First-principles data

With PBEsol, we obtain for diffusion of the pair of substitutional Mn and a vacancy on Al sites along the Σ3 (111)[1$\bar{1}$0] symmetric tilt grain boundary in CsCl-type IrAl (remark: not checked against measurements) a segregation energy from the same defect in bulk IrAl (negative if bound) of 1.84 eV.